Simulation summary

Within r²SCAN on HSE06 geometries, molybdenum in an interstitial position (Mo(i)) in baddeleyite-type HfO2 (charge +2, spin 1, about Ci symmetry, nucleus: Mo with 6 O at 2.05 to 2.37 Å and 2 Hf at 2.56 Å, part of the defect and with the most spin) (remark: transition-metal guests' couplings missed their lab check; the ground state is unsure; the orbital term is left out, and may be large) is found to have an isotropic ⁹⁵Mo hyperfine coupling a of 65.2 MHz and an axial ⁹⁵Mo hyperfine coupling b (A∥ = a + 2b) of 11.3 MHz.